First-principles data

clean Si(001)-2×1, with its top layer of Ge, reaction P (adatom) + Ge (top layer) → P (top layer) + Ge (adatom) (an adatom's exchange into the top layer), 2.36 nm² cell by HSE06-D3(BJ)//r2SCAN+rVV10 (remark: not checked against measurements; its electronic state is in doubt) → activation energy barrier (E<sub>a</sub>) 0.70 eV, reverse activation energy 0.90 eV
the aqueous cleavage of the Si-Ge bond of SiH2F-GeH3 (a cluster model of SiGe) by water, 3 further explicit waters, in pure water, associative path by ωB97M-V/C-PCM//B3LYP-D4 (remark: this method missed its lab check; the change with temperature is unreliable; ωB97M-V's barriers for Ge and SiGe are far above those from measured etch rates) → lg(k/s⁻¹) per bond from Eyring theory in pure H2O at 80 °C -0.1, lg(k/s⁻¹) per bond from Eyring theory in pure H2O at 160 °C 0.6
bare W(110), reaction SiMe3(NEt2) → SiMe3* + NEt2* (SiMe3(NEt2) = (diethylamino)trimethylsilane), 1.13 nm² cell, gas at 10 Pa by transition-state theory on optB88-vdW//r2SCAN+rVV10 (remark: r2SCAN+rVV10 missed its lab check on sticking probabilities; with estimated vibrations) → log10[k(250 °C)/s⁻¹] for the adsorbed precursor state reacting 2.2
single Au atom on freestanding 1H-MoS<sub>2</sub> monolayer with one S vacancy in the top S layer by RPBE on r2SCAN+rVV10 geometries (remark: the same calculation in r2SCAN+rVV10 missed its lab check) → E<sub>bind</sub> at the most favourable binding site, free-atom reference, positive when bound 1.85 eV, E<sub>TS</sub> − E<sub>free</sub> atom for penetration through the sheet 4.28 eV, energy at the most stable site relative to an adatom on the pristine sheet -1.52 eV, energy at the top of the pass-through path measured from the adatom state on the pristine monolayer 4.61 eV